Calculated properties

An unsupported (110) film with a thickness of 0.7 nm, made of cubic tantalum (space group Im-3m) (number of atomic layers: 3, T: 300 K, transport axis: [1-1-1]) was studied in PBEsol + non-self-consistent spin-orbit coupling on rescaled r2SCAN geometries (remark: not checked against measurements), where its Sharvin conductance per unit width equals 12.6 G₀/nm, its ballistic conductance per unit cross-sectional area equals 1.40 ×10¹⁵ S/m², its per-area ballistic conductance ratio (G/A)/(G/A)_bulk equals 0.773 and its conductivity ratio σ/σ_bulk assuming equal, constant relaxation times equals 0.657. Within r2SCAN meta-GGA, cubic Li2IrIn (space group F-43m) (remark: not checked against measurements) is found to have a S_F,open/S_F,total of 53 %, a fraction of the total Fermi surface area in closed hole pockets of 37 % and a S_e,closed/S_FS (area ratio, closed electron pockets to total Fermi surface) of 11 %. Within HSE06 hybrid DFT, Rh substituting for Mo in free-standing monolayer 2H-MoTe2 (remark: a hybrid suits the metal reservoir poorly; a lower bound, as the guest's own compounds aren't counted; not checked against measurements) is found to have a formation energy of the neutral defect, Mo-rich, relative to face-centred cubic Rh of 0.86 eV and a formation energy of the neutral defect, Te-rich, relative to face-centred cubic Rh of -0.14 eV. Within RPBE//rev-vdW-DF2, an atomic N adlayer on the Sc/Si-terminated ScSi(010) surface (c < a < b) (in-plane cell area 1.16 nm²) (remark: not checked against measurements; the surface itself rearranges; the thin slab's top layer has slid) is found to have an average formation energy per adsorbed species at 13.8 per square nanometre, relative to N2 in the gas phase of -0.91 eV.